## cubic Cu1 In1 Ir1 Mg1 [F-43m]
r2SCAN results
avg. Bader vol. (Mg): 5.3 Å³
avg. Bader vol. (Ir): 26.2 Å³
avg. Bader vol. (Cu): 15.2 Å³
avg. Bader vol. (In): 16.4 Å³

## monoclinic Br6 Ce1 Na1 Rb2 [P2_1/c]
r2SCAN+U results
avg. Bader vol. (Rb): 30.1 Å³
avg. Bader vol. (Na): 9.8 Å³
avg. Bader vol. (Ce): 20.8 Å³
avg. Bader vol. (Br): 44.6 Å³

## tetragonal Cu1 Ni2 Ta1 [I4/mmm]
r2SCAN results
avg. Bader vol. (Ta): 13.0 Å³
avg. Bader vol. (Ni): 12.3 Å³
avg. Bader vol. (Cu): 11.7 Å³

## cubic Fe2 Ge1 Ta1 [Fm-3m]
r2SCAN results
avg. Bader vol. (Fe): 11.9 Å³
avg. Bader vol. (Ta): 13.5 Å³
avg. Bader vol. (Ge): 14.7 Å³

## tetragonal B4 Ca1 Rh4 [P4_2/n]
r2SCAN results
avg. Bader vol. (Ca): 12.8 Å³
avg. Bader vol. (Rh): 16.1 Å³
avg. Bader vol. (B): 8.5 Å³

## monoclinic C6 Ti5 Zr1 [C2/m]
r2SCAN results
avg. Bader vol. (Zr): 10.6 Å³
avg. Bader vol. (Ti): 8.0 Å³
avg. Bader vol. (C): 12.9 Å³

## tetragonal Ga1 Mn2 Ta1 [P4/mmm]
r2SCAN results
avg. Bader vol. (Mn): 13.5 Å³
avg. Bader vol. (Ta): 16.0 Å³
avg. Bader vol. (Ga): 16.0 Å³

## cubic Cr5 Li1 Te8 [F-43m]
r2SCAN+rVV10 results
avg. Bader vol. (Li): 3.8 Å³
avg. Bader vol. (Cr): 13.3 Å³
avg. Bader vol. (Te): 37.3 Å³